First-principles data

As (I-43m) by r²SCAN+rVV10 => total magnetic moment per atom 0.00 Bohr magnetons per atom
trigonal SbSe (#164) by optB86b-vdW => total magnetic moment per atom 0.00 Bohr magnetons per atom